compound  case  functional  remark  adsorbed-product state energy with respect to the isolated reactants [eV]  overall energy change of reaction from isolated reactants to isolated products [eV]  energy required to desorb the gaseous product [eV]
methylated amorphous SiO₂ with 2.8 Si-CH₃/nm² and 1.4 OH/nm² (model of SiOCH)  reaction OH* + pyrrole → NC4H4* + H2O, 1.45 nm² cell  HSE06-D3(BJ)//r²SCAN+rVV10  not checked against measurements; one patch of a glass that a learned potential made; the slab may have a lower form  -0.04  0.30  0.34